Simulation summary

amorphous InGaZnO4 of low density (5.53 g/cm³), O atom (bonded to 1 In, 1 Ga and 2 Zn; 3.42 Å from the defect) at an O vacancy (charge +2; the missing O was bonded to 1 Ga and 3 Zn; nearest metals Ga at 2.3 Å, Zn at 2.6 Å, Zn at 3.1 Å, Zn at 3.5 Å and Ga at 3.6 Å) by r2SCAN meta-GGA (remark: such values missed their lab check; a learned potential made the glass; the sign means little, as η is near 1) → quadrupole coupling C_Q of ¹⁷O -2.27 MHz, field-gradient asymmetry η 0.93